Calculated properties

Q: What does PBEsol give for the band of the antisymmetric C-H stretch of CH2 bonded to two C (one mode per cell) at the reacting site before the step O-H* + O-Ru(EtCp)* → (O)2Ru* + EtCpH (earlier: Ru(EtCp)(dmpd) binds at O-H and loses dmpd as Hdmpd; dmpd = 2,4-dimethylpentadienyl) on a-SiO2 surface at a coverage of 4.1 OH/nm² (1.5 nm² cell) (remark: such values missed their lab check in r2SCAN+rVV10; one small patch, and a learned potential made the glass)?
A: The harmonic vibrational frequency is 2977 cm⁻¹.